formula & symmetry & system & theory & remark & surface energy [J/m^2] \\
\hline
ScCuS2(01-11) surface & P3m1 & - & r²SCAN+rVV10 & may be polar & 0.75 \\
NiHfGe(110) surface & F-43m & spin polarisation off & r²SCAN+rVV10 & - & 2.64 \\
GaIn4Mg10Na5Te20(102) surface & P21 & - & r²SCAN+rVV10 & - & 0.36 \\
VLi2KTe4(310) surface & I-42m & - & r²SCAN+rVV10 & perhaps lowered by a distortion & 0.29 \\
RhAcSi3(110) surface & I4mm & - & r2SCAN meta-GGA & - & 1.16 \\
Ni2ZnGe3 & Pn-3m & (211) surface, no spin & r2SCAN meta-GGA & - & 1.25 \\
Al2IrFe(101) surface & I4/mmm & - & r2SCAN meta-GGA & - & 2.04 \\
BeHg4Se5(210) surface & I-4 & - & r²SCAN+rVV10 & - & 0.36 \\